Calculated properties

MgO (P6<sub>3</sub>mc, no. 186), (11-20) surface plane, slab thickness = 8.1 Å / DFT (r2SCAN) / VBM depth below vacuum: 5.73 eV [measured: MgO (Fm-3m): ionisation energy = 9.1 eV (UPS)]
La<sub>2</sub>YCu<sub>3</sub>O<sub>6</sub> (C2/m, no. 12), (1 1 0) surface plane, slab thickness = 10.8 Å / DFT (LDA) / VBM depth below vacuum: 4.21 eV